First-principles data

Crystal	Case	Functional	Remark	Overlayer-induced change in work function ΔW [eV]
adsorbate-free RuAl(110)	ordered monolayer of the thiol C8H18S (R-SH → RS* + ½ H2, R = octyl), 5.32 molecules/nm², 2 per cell	optB88-vdW on rev-vdW-DF2 geometries	this kind of calculation missed its lab check; r2SCAN+rVV10's magnetism here may be an artefact; such changes were mostly too negative; noisy by about 0.05 eV	-1.37